Crystal	Symmetry	Functional	Onset of direct absorption at 1 per μm [eV]	Theoretical onset above band gap [eV]	Onset of direct absorption at 10 per μm [eV]	Direct absorption at 589 nm [per μm]	Efficiency of an ideal solar cell 0.5 μm thick by direct absorption [%]
Na6CaO4	P63mc	r²SCAN shifted to the HSE06 gap	3.77	0.16	4.22	0.00	0.3
Li2MgPd3O8	R-3m, #166	r²SCAN shifted to the HSE06 gap	3.09	0.19	3.72	0.00	4.1
YBi7Ti6O24	P1, #1	r²SCAN shifted to the HSE06 gap	4.29	0.64	4.64	0.00	0.0
TlBiVI6	P312, #149	r²SCAN+U+rVV10 shifted to the HSE06 gap	2.84	0.08	3.52	0.00	6.5
C3H7ClFN	P21/c, #14	r²SCAN+rVV10 shifted to the HSE06 gap	6.97	0.03	7.20	0.00	0.0
ZnMnF5	C2/c, #15	r²SCAN+U shifted to the HSE06 gap	4.02	0.16	5.36	0.00	0.0
C10H13N3O6	P1, #1	r²SCAN+rVV10 shifted to the HSE06 gap	4.06	0.13	4.38	0.00	0.0
RbV3O8	P21/m, #11	r²SCAN shifted to the HSE06 gap	3.61	0.15	3.66	0.00	0.8
C14H11O4Rb	C2/c, #15	r²SCAN+rVV10 shifted to the HSE06 gap	4.73	0.12	4.93	0.00	0.0
RaHf(BO3)2	R-3c, #167	r²SCAN shifted to the HSE06 gap	6.99	0.93	7.21	0.00	0.0
PbB2O3F2	P31m	r²SCAN shifted to the HSE06 gap	6.95	0.21	7.01	0.00	0.0
Zn2PN3	Cmc21, #36	r²SCAN shifted to the HSE06 gap	5.05	0.88	5.86	0.00	0.0
Cs2Pa3ReO12	R-3m	r²SCAN shifted to the HSE06 gap with spin–orbit coupling	3.11	0.07	3.86	0.00	3.2
α-HIO3	-	r²SCAN+rVV10 shifted to the HSE06 gap	4.53	0.07	4.72	0.00	0.0
Cd(HF2)2	Fddd, #70	r²SCAN shifted to the HSE06 gap	7.63	0.49	8.15	0.00	0.0
C10H4Cl4N2O2	C2/c	r²SCAN+rVV10 shifted to the HSE06 gap	3.70	0.10	3.73	0.00	0.5
Ag2CoGaF7 weberite	-	r²SCAN+U shifted to the HSE06 gap	4.11	1.21	6.47	0.00	0.5
Na5Mo2F13	C2/m, #12	r²SCAN+U shifted to the HSE06 gap	4.42	0.45	7.18	0.00	0.0
NaCm(CO3)2	Pmc21, #26	r²SCAN shifted to the HSE06 gap	6.40	0.13	7.10	0.00	0.0
ferrobustamite (Ca5FeSi6O18)	-	r²SCAN+U shifted to the HSE06 gap	6.16	2.13	7.22	0.00	0.0
Tl3ZrF7	R3m	r²SCAN shifted to the HSE06 gap	4.57	0.25	4.95	0.00	0.0
CsRbGa2H8	R-3m, #166	r²SCAN shifted to the HSE06 gap	5.96	0.27	6.11	0.00	0.0
Tl2FeCl2F2	C2/m, #12	r²SCAN+U+rVV10 shifted to the HSE06 gap	4.20	0.81	4.62	0.00	0.2
C24H18N10O10	P-1, #2	r²SCAN+rVV10 shifted to the HSE06 gap	3.24	0.05	4.07	0.00	1.5